Computed values

- Nb4Ir (space group I4/m, #87): HISS bulk modulus B 233 GPa
- ordered GaP0.8Sb0.2 (space group R3m, #160): PET-OMat-S (machine-learned potential) bulk modulus B 65 GPa
- ScAgTe2 (space group P-421m, #113): PBEsol bulk modulus B 54 GPa
- BGaAl3As5 (space group Imm2, #44): GFN1-xTB (tight binding) bulk modulus B 76 GPa
- KInMo2O8 (space group P-3m1): PBEsol bulk modulus B 31 GPa
- BTeF (space group P3m1, #156): rev-vdW-DF2 bulk modulus B 29 GPa
- HfZrRuZn (space group I4/mmm, #139): PET-MAD-S 1.6 (machine-learned potential) bulk modulus B 126 GPa
- Ir2ZnGa (space group P4/mmm, #123): HSE06 bulk modulus B 239 GPa
- LiScBr4 (space group P2/m): PET-OMAD-S+D3(BJ) (machine-learned potential) bulk modulus B 21 GPa
- Mg2CdZnO4 (space group R3m, #160): PET-OMAD-S (machine-learned potential) bulk modulus B 154 GPa
- YTeI (space group Pmmn): rVV10 bulk modulus B 23 GPa
- LiSrP (space group P4/nmm): HISS+SOC bulk modulus B 49 GPa